First-principles data

Task: estimate the DFT-r2SCAN result for LiCaCd$_{2}$ in Fm-3m.
Answer: formation energy from the elements -0.24 eV atom⁻¹

Q: What does HSE06+D3 give for YSbBr$_{6}$ in C2?
A: The formation energy from the elements is -1.35 eV atom⁻¹.

Q: What does DFT-r2SCAN give for RePtB in R-3m?
A: The formation energy from the elements is -0.27 eV atom⁻¹.

Q: What does r²SCAN+rVV10 give for Li2TiCl6 in P-31m?
A: The formation energy from the elements is -2.00 eV atom⁻¹.

Task: estimate the DFT-r2SCAN result for ScAg$_{2}$ in I4/mmm.
Answer: formation energy from the elements -0.30 eV atom⁻¹

Q: What does DFT-r2SCAN give for BaTiO2S in P4mm?
A: The formation energy from the elements is -2.77 eV atom⁻¹.

Q: What does DFT-r2SCAN give for LiBiSiO5 in Cc?
A: The formation energy from the elements is -1.94 eV atom⁻¹.

Q: What does r²SCAN+rVV10 give for LiCeON in P4/nmm (ISPIN = 1)?
A: The formation energy from the elements is -1.91 eV atom⁻¹.

Q: What does DFT-r2SCAN give for Ti2BC in P-3m1?
A: The formation energy from the elements is -0.94 eV atom⁻¹.

Q: What does DFT-r2SCAN give for LiHo(CO3)2 in R-3?
A: The formation energy from the elements is -2.30 eV atom⁻¹.

Task: estimate the DFT-r2SCAN result for NaCaYCdF$_{8}$ in I-4m2.
Answer: formation energy from the elements -3.68 eV atom⁻¹

Task: estimate the DFT-r2SCAN result for YFe2Al10 in Cmcm.
Answer: formation energy from the elements -0.30 eV atom⁻¹

Q: What does DFT-r2SCAN give for NdVO$_{4}$ in I4$_{1}$/amd?
A: The formation energy from the elements is -3.25 eV atom⁻¹.

Q: What does DFT-r2SCAN give for BeWO$_{4}$ in P2/c?
A: The formation energy from the elements is -2.40 eV atom⁻¹.

Task: estimate the DFT (LDA) result for BaPdPtIn$_{2}$ in I4mm.
Answer: formation energy from the elements -0.63 eV atom⁻¹

Q: What does r²SCAN+rVV10 give for KMnAs in P4/nmm?
A: The formation energy from the elements is -0.69 eV atom⁻¹.

Task: estimate the DFT-r2SCAN result for BaMo$_{2}$P$_{2}$ in Immm.
Answer: formation energy from the elements -0.79 eV atom⁻¹

Task: estimate the DFT-r2SCAN result for Mg$_{4}$Zn$_{3}$ in P6/mmm.
Answer: formation energy from the elements -0.07 eV atom⁻¹

Q: What does DFT-r2SCAN give for Hf2NH2 in P-3m1?
A: The formation energy from the elements is -1.07 eV atom⁻¹.

Task: estimate the r²SCAN+rVV10 result for In6Te2Se7 in Cm.
Answer: formation energy from the elements -0.61 eV atom⁻¹

Q: What does DFT-r2SCAN give for Ru3Be in P4/nmm?
A: The formation energy from the elements is -0.10 eV atom⁻¹.

Q: What does DFT-r2SCAN give for MnBa₂NaH₆ in Fm-3m (NM calculation)?
A: The formation energy from the elements is -0.40 eV atom⁻¹.

Q: What does r²SCAN+rVV10 give for Ca$_{5}$MgP$_{4}$ in P2$_{1}$/m?
A: The formation energy from the elements is -1.29 eV atom⁻¹.

Task: estimate the r²SCAN+rVV10 result for Cs$_{2}$I$_{5}$Br in P2$_{1}$/m.
Answer: formation energy from the elements -1.01 eV atom⁻¹